Calculated properties

- In4Al3P2As5 [R3m, #160]: r²SCAN formation energy per atom -0.47 eV/atom
- Co3GaAl2 [I4/mmm, #139], I4/mmm configuration, 56% heteroatomic pairs: WC (remark: doubtful: it includes the strain energy of another functional's geometry) formation energy per atom -0.51 eV/atom
- ordered Mg0.4Hg0.6S0.8Se0.2 [Imm2, #44]: r²SCAN formation energy per atom -0.75 eV/atom
- ordered SrTe0.25Se0.75 [I4/mmm, #139]: PET-MAD-S 1.6+D3(BJ) (machine-learned potential) formation energy per atom -2.33 eV/atom
- Cd5Hg2S6Se [R3m]: r²SCAN formation energy per atom -0.62 eV/atom
- Mg4Pd3Cu [Cmcm, #63]: optPBE-vdW (remark: doubtful: it includes the strain energy of another functional's geometry) formation energy per atom -0.59 eV/atom
- Ag2Al [Immm, #71]: SevenNet-l3i5 (machine-learned potential) formation energy per atom -0.09 eV/atom
- PbSnHgTe3 [Imm2]: r²SCAN formation energy per atom -0.25 eV/atom